Calculated properties

Sr$_2$Pd$_4$AgSb$_3$ in P$\bar{4}$m2, Sb-121 Moessbauer spectrometry
functional: r2SCAN
mean isomer shift against InSb: 1.29 mm/s

GaTi$_2$V$_2$S$_8$ in Imm2
functional: r2SCAN
band centre from the Fermi level (filled shells, V 3d): -2.06 eV
electrons per atom (filled shells, S 3p): 4.6
band centre from the Fermi level (filled shells, S 3p): -3.47 eV

BaSrSi4 in C2221
functional: r2SCAN
bulk modulus: 60 GPa

C16H11Cl4CsO6 in P-1
functional: HSE06
calculated band gap: 4.51 eV

Cs$_6$K$_3$GaSb$_4$ in P6$_3$/mmc
functional: r2SCAN+rVV10
mean Bader basin volume (Cs): 41.5 Å³
mean Bader basin volume (K): 24.1 Å³
mean Bader basin volume (Ga): 25.1 Å³
mean Bader basin volume (Sb): 60.8 Å³

NaCdBi in P63mc
functional: r2SCAN+rVV10
colour CIELAB (L*): 77
colour CIELAB (a*): 0.00
colour CIELAB (b*): -4
colour CIELAB (C*): 5

CsCo2Se3 in Cmcm
functional: r2SCAN+rVV10
plasma frequency: 0.69 eV
rms Fermi velocity: 1.86 ×10⁵ m/s
resistivity times mean free path: 206 ×10⁻¹⁶ Ω m²
lowest plasma frequency: 0.25 eV
highest plasma frequency: 1.15 eV
resistivity times mean free path along best axis: 78.7 ×10⁻¹⁶ Ω m²

C$_9$H$_{12}$BNO$_4$ in P2$_1$
functional: r2SCAN+rVV10
formation energy: -0.51 eV per atom